Calculated properties

| compound | symmetry | functional | result |
|---|---|---|---|
| GeNb2O7 | No. 1 | r2SCAN+rVV10 | density 5.60 g/cm³; energy above competing phases 61 meV/atom; cohesive energy 6.32 eV/atom |
| Ca2GaPN4 | I-4 | r²SCAN | density 3.97 g/cm³; energy above competing phases 86 meV/atom; cohesive energy 4.77 eV/atom |
| Mn2Al2O7 | P-1 | r²SCAN | density 4.63 g/cm³; energy above competing phases 22 meV/atom; cohesive energy 5.63 eV/atom |
| CuMg2GaS4 | I-4 | r²SCAN | density 3.13 g/cm³; energy above competing phases 34 meV/atom; cohesive energy 3.91 eV/atom |
| iron cobalt iridium boride (FeCo8Ir3B4) | No. 6 | r²SCAN | density 11.76 g/cm³; energy above competing phases 31 meV/atom; states at Fermi level 0.73 per eV per atom |
| silver copper oxide (Ag2Cu3O6) | No. 2 | r²SCAN | density 6.10 g/cm³; energy above competing phases 55 meV/atom; cohesive energy 3.59 eV/atom; states at Fermi level 0.43 per eV per atom |
| Be2CON2 | No. 31 | r2SCAN+rVV10 | density 2.85 g/cm³; energy above competing phases 17 meV/atom; cohesive energy 6.08 eV/atom |
| Au2GeMoO6 | No. 143 | r²SCAN | density 8.65 g/cm³; energy above competing phases 121 meV/atom; cohesive energy 4.62 eV/atom; states at Fermi level 0.17 per eV per atom |
| nickel scandium sulfide (NiSc2S4) | No. 74 | r²SCAN | density 3.26 g/cm³; cohesive energy 5.13 eV/atom |
| cadmium chromium sulfide (Cd3Cr9S16) | No. 186 | r²SCAN | density 4.12 g/cm³; cohesive energy 3.91 eV/atom; states at Fermi level 0.269 per eV per atom |
| Fe2ZrO5 | C2/c | r²SCAN | density 5.20 g/cm³; energy above competing phases 91 meV/atom; cohesive energy 6.02 eV/atom |
| CoLiBr2F | No. 72 | r2SCAN+U | density 3.58 g/cm³; energy above competing phases 65 meV/atom |
| nickel palladium fluoride (NiPdF4) | No. 13 | r2SCAN+U | density 5.41 g/cm³; energy above competing phases 21 meV/atom |
| barium calcium ruthenium antimonide (Ba8Ca4Ru4Sb13) | No. 2 | r²SCAN | density 5.67 g/cm³; cohesive energy 3.78 eV/atom; states at Fermi level 0.373 per eV per atom |
| nickel indium gallium oxide (Ni2InGaO5) | No. 2 | r2SCAN+U | density 6.45 g/cm³; energy above competing phases 36 meV/atom |
| gadolinium aluminum oxide (GdAlO2) | No. 147 | r²SCAN | density 7.08 g/cm³; energy above competing phases 82 meV/atom; cohesive energy 6.34 eV/atom; states at Fermi level 0.07 per eV per atom |